Computed values

VPd (P4/mmm) by r2SCAN → ΔH_f -0.2 eV/atom
Y2Mg3Au9 (C222) by r2SCAN → ΔH_f -0.7 eV/atom
Rb4Au6Se3S2 (P31m) by r²SCAN+rVV10 → ΔH_f -0.7 eV/atom
ZrICl2 (Cmcm) by r²SCAN+rVV10 → ΔH_f -1.8 eV/atom
Sm2Ru3Ge5 (Ibam) by r2SCAN → ΔH_f -0.7 eV/atom
Ac(CN2)F (P21/m) by r2SCAN → ΔH_f -1.9 eV/atom
AgAlGe2O6 (C2/c) by r2SCAN → ΔH_f -1.9 eV/atom
C14H6Br2S4 (P21/c) by r²SCAN+rVV10 → ΔH_f 0.1 eV/atom
PdVS2 (R-3m) by r2SCAN → ΔH_f -0.8 eV/atom
Y6InSi2 (Immm) by r2SCAN → ΔH_f -0.6 eV/atom
K2Ge3Te5 (C2/m) by r²SCAN+rVV10 → ΔH_f -0.4 eV/atom
Ba3LaNb2O9 (P-3m1) by r2SCAN → ΔH_f -3.2 eV/atom
BaP4O11 (P21/c) by r2SCAN → ΔH_f -2.5 eV/atom
Mg11Ni4Ga9 (Cmmm) by r2SCAN → ΔH_f -0.2 eV/atom
C36H30Br2MnO2P2 (P1) by r²SCAN+rVV10 → ΔH_f -0.1 eV/atom
GdPdSb (P63mc) by r2SCAN → ΔH_f -1.2 eV/atom